First-principles data

- H_i near the a-Al2O3/a-In3GaZn2O8 interface, on the a-Al2O3 side, 3.2 Å from interface 1, bonds: 1 O at charge +1, 2 Al and 1 Zn at charge -1: HISS (remark: one site in one model; one charge is only metastable; the same calculation in HSE06 missed its lab check) transition level above valence band of amorphous In3GaZn2O8 (+1/0) 5.98 eV
- reaction Ti(HI)N* → TiN* + HI* on N/Ti-terminated TiN(100): harmonic transition-state theory on r2SCAN+rVV10//rev-vdW-DF2 (remark: the same calculation in rev-vdW-DF2 missed its lab check on barriers) log10 of the forward rate constant in s⁻¹ (200 °C) 8.4, log10 of the forward rate constant in s⁻¹ (300 °C) 9.2, log10 of the forward rate constant in s⁻¹ (400 °C) 9.7, log10 of the backward rate constant in s⁻¹ (300 °C, per site at unit coverages) 12.9
- polar orthorhombic (Pca21) HfO2 with Ta on 6.25% of the cation sites and N on 3.12% of the anion sites, stress-free, one quasi-random Hf30Ta2O62N2 cell: r2SCAN+rVV10 effective coordination number of N 3.6, mean bond length of N 2.095 Å
- gas-phase dissociation Ru(CO)3(thf) → Ru(CO)2(thf) + CO, thf: tetrahydrofuran: ωB97M-V//ωB97X-D3(BJ) (remark: not checked against measurements) bond dissociation energy at 0 K 1.46 eV
- post-reaction complex for the gas-phase ligand metathesis PtF6 + Al(CH3)3 → Pt(CH3)F5 + Al(CH3)2F, triplet state: PBE0-D3(BJ)//ωB97X-D3(BJ) (remark: not checked against measurements; strong spin-orbit coupling is left out) enthalpy at 298 K relative to the separated reactants -588.3 kJ/mol
- single W_Co defect in the first atomic layer of CoSi2(110) (Co/Si termination): rev-vdW-DF2 (remark: this method missed its lab check on pure metals; reference state: metastable, as the impurity lies lower away from the site) segregation energy (from the like site 3.8 Å deep, negative if this site is favored) -0.73 eV
- monoclinic hafnium oxide, substitutional N on the O site, 3-fold Hf-coordinated O site, mean distance 2.08 Å, total magnetic moment 1 μB for q = +4 and 0 μB for q = +3, metastable configuration for q = +3: HSE06 hybrid DFT (remark: it has rearranged away from the named sites; one charge is never the lowest (negative U)) mass-weighted displacement ΔQ between the charge states (+4/+3) 3.47 amu^½ Å, largest displacement of an atom between the charge states (+4/+3) 0.32 Å
- Re adatom on free-standing bicrystalline graphene with a pentagon-heptagon tilt boundary, θ = 21.8°, at the transition state for crossing the sheet: r2SCAN+rVV10 distance from the sheet's mid-plane 0.24 Å, Bader charge of Re 1.35 e, Hirshfeld moment of Re 0.00 μB, net spin moment 0 μB, shortest Re-C distance 1.89 Å, deformation energy of the sheet 11.04 eV
- interstitial H near the interface of Al2O3 on As-terminated In0.5Ga0.5As(001), 0.3 Å into the amorphous Al2O3 from interface 2, the lower As-terminated (001) face of In0.5Ga0.5As against Al2O3, bonded to 1 O at charge +1, bonded to 2 Al at charge -1: HSE06 hybrid DFT (remark: one site in one model; one charge is only metastable; includes a wider rearrangement of the stack; its depth differs with its charge; this method missed its lab check) transition level above valence band of In0.5Ga0.5As (+1/-1) 0.56 eV, transition level below conduction band of In0.5Ga0.5As (+1/-1) -0.04 eV, transition level above valence band of amorphous Al2O3 (+1/-1) 4.15 eV, transition level below conduction band of amorphous Al2O3 (+1/-1) 1.28 eV
- In-Ga-Zn oxide (amorphous, 4:2:3 metal atomic ratio), In atom (bonded to 6 O at 2.11 to 2.42 Å), quenched, defect-free, sample ID 4: HSE06 on r2SCAN geometries (remark: such values missed their lab check, which had only other elements; a learned potential made the glass) quadrupole coupling C_Q of ¹¹⁵In 279 MHz
- ionic dissociation of C7H6N2 in liquid H2O yielding C7H5N2⁻ + H⁺, ligand, in any protonation state: benzimidazole: PBE0-D3(BJ)/SMD//B3LYP-D4 with 12 explicit outer waters (remark: the method's mean absolute error on like measurements is 1.6 log units) pKa at 25 °C 11.1
- gas-phase dissociation SiMe3(iPr) → SiMe2(iPr) + CH3: ωB97M-V//ωB97X-D3(BJ) (remark: not checked against measurements) bond dissociation energy at 0 K 4.03 eV